{"formula": "a-Si3N4 surface bearing 4.3 NH2 groups and 4.3 NH groups per nm²", "case": "MoO2Cl2 adsorbed on a full inhibitor layer of acetylacetone (enol) (bound by Hacac + NH2* → C5H7O2* + NH3; 3.4 per nm²), less one molecule per cell,, lateral cell area: 1.16 nm²", "xc": "r²SCAN+rVV10", "remark": "one patch of a glass that a learned potential made; the slab has a lower form", "shortest distance from the molecule's O to the surface's H [Å]": 2.22, "nearest-neighbour distance from the molecule's Mo to inhibitor O [Å]": 2.17, "h(Mo) of the precursor above the uppermost heavy atom of the unperturbed layer [Å]": -0.5, "q_Bader of the adsorbed molecule [e]": -0.16}